SiO* dissociation to O* and Si* on Si-terminated IrSi(011) (indexed with b < a < c)
functional: r2SCAN+rVV10//rev-vdW-DF2
remark: not checked against measurements
energy change of the surface reaction, each species adsorbed on its own: 1.39 eV